Computed values

| Formula | System | Functional | Remark | Result |
|---|---|---|---|---|
| H substituting for N at the 180° domain wall on (10-10) in wurtzite AlN | inversion domain boundary of zigzag IDB* type, charge state +2, wall area per defect 93 Å², wall advancing as a flat plane | PBEsol on r²SCAN+rVV10 geometries | not checked against measurements; uncorrected for its images' field, which can attract the wall | barrier for the wall to step through the defect (easier direction) 2.277 eV; barrier for the wall to step through the defect (harder direction) 2.993 eV; highest overall climb for the wall to pass the defect (easier direction) 3.408 eV; highest overall climb for the wall to pass the defect (harder direction) 3.471 eV |
| Gd in place of Hf at the 180° domain wall on (100) in polar orthorhombic (Pca21) Hf0.5Zr0.5O2 | with the tetragonal pattern kept and the polar layers in register, cations ordered in planes that alternate along c, charge -1, defect at (0, 0, 0) of the non-polar parent's cell, one defect per 51 Å² of wall, wall moving with oxygen staying in its cation tetrahedron | r²SCAN+rVV10 | not checked against measurements; the fixed cell favours places midway through a step; depends on the cell's width; uncorrected for its images' field, which can attract the wall | barrier for the wall to step through the defect (easier direction) 0.025 eV; barrier for the wall to step through the defect (harder direction) 0.027 eV; highest overall climb for the wall to pass the defect (easier direction) 0.352 eV; highest overall climb for the wall to pass the defect (harder direction) 0.370 eV |
| Ta in place of Hf paired with N in place of O at the 180° domain wall on (010) in polar orthorhombic (Pca21) HfO2 | with tetragonal displacements inverted across the wall and no slip of the polar layers, giving local Pbca order, defect associate of charge 0 occupying (0, 0, 0) and (0.25, -0.25, -0.25) in reduced coordinates of the nonpolar parent, 3-fold oxygen site, 53 Å² of wall per associate, wall motion taking oxygen across the cation plane | r²SCAN+rVV10 | not checked against measurements | barrier for the wall to step through the defect (easier direction) 0.862 eV; barrier for the wall to step through the defect (harder direction) 1.224 eV; highest overall climb for the wall to pass the defect (easier direction) 0.862 eV; highest overall climb for the wall to pass the defect (harder direction) 1.260 eV; barrier for the same area of wall without the defect 0.826 eV |
| Ce-doped 180° (010) domain wall (Ce on the Zr site) in the polar orthorhombic Pca2_1 phase of ZrO2 | tetragonal motif maintained across the boundary, polar layers not offset, defect with charge 0 at (0, 0, 0) in the paraelectric parent cell, 54 Å² of boundary per defect, boundary motion via O ions shifting inside their own cation tetrahedra | HSE06 on r²SCAN+rVV10 geometries | not checked against measurements | barrier for the wall to step through the defect (easier direction) 0.025 eV; barrier for the wall to step through the defect (harder direction) 0.116 eV; highest overall climb for the wall to pass the defect (easier direction) 0.282 eV; highest overall climb for the wall to pass the defect (harder direction) 0.286 eV; barrier for the same area of wall without the defect 0.041 eV |
| Zr-doped 180° (010) domain wall (Zr on the Hf site) in the polar orthorhombic Pca2_1 phase of Hf0.5Zr0.5O2 | wall preserving the tetragonal pattern and polar-layer registry, alternating cation layers stacked along c, defect of charge 0 at (0, 0, 0) in the nonpolar parent cell, one per 53 Å² of wall, oxygen shifting only within its metal tetrahedron as the wall advances | r²SCAN+rVV10 | not checked against measurements | barrier for the wall to step through the defect (easier direction) 0.098 eV; barrier for the wall to step through the defect (harder direction) 0.129 eV; highest overall climb for the wall to pass the defect (easier direction) 0.164 eV; highest overall climb for the wall to pass the defect (harder direction) 0.169 eV; barrier for the same area of wall without the defect 0.141 eV |
| interstitial proton attached to O at the 180° domain wall lying in the (100) plane of the polar o-phase (Pca2₁) of Hf0.5Zr0.5O2 | X_2^- mode keeps its sign across the DW, polar layers unshifted, [001] layered cation ordering, q = +1, O_4c site at (0.25, 0.25, 0.25) in the nonpolar reference cell, 1 defect/51 Å² of DW, DW motion by O shifts inside the cation tetrahedra | r²SCAN on r²SCAN+rVV10 geometries | not checked against measurements; the proton changes its anion as the wall passes; the fixed cell favours places midway through a step; depends on the cell's width; a lower path may be missing; a well on the path isn't counted; uncorrected for its images' field, which can attract the wall; the defect changes its form as the wall passes | barrier for the wall to step through the defect (easier direction) 0.273 eV; barrier for the wall to step through the defect (harder direction) 0.368 eV |
| Sc substituting for Al paired with an N vacancy at the 180° domain wall on (11-20) in wurtzite AlN | IDB in the armchair configuration, complex in the +1 charge state occupying (0.333, 0.667, 0) and (0.333, 0.667, -0.5) of the nonpolar parent structure, one every 107 Å² of wall, wall moves with no bowing or kinks allowed | HSE06 on r²SCAN+rVV10 geometries | not checked against measurements; uncorrected for its images' field, which can attract the wall | barrier for the wall to step through the defect (easier direction) 1.646 eV; barrier for the wall to step through the defect (harder direction) 1.673 eV; highest overall climb for the wall to pass the defect (easier direction) 2.209 eV; highest overall climb for the wall to pass the defect (harder direction) 2.442 eV |
| fluorine on the oxygen sublattice at the 180-degree (11-20) domain wall in R3c-phase LiNbO3 | Y-type wall, q = +1, defect at (0.875, 0.25, 0.625) in the rhombohedral cell of the paraelectric parent, 82 Å² of wall per defect | HSE06 on r²SCAN+rVV10 geometries | not checked against measurements; uncorrected for its images' field, which can attract the wall | barrier for the wall to step through the defect (easier direction) 0.052 eV; barrier for the wall to step through the defect (harder direction) 0.075 eV; highest overall climb for the wall to pass the defect (easier direction) 0.278 eV; highest overall climb for the wall to pass the defect (harder direction) 0.316 eV |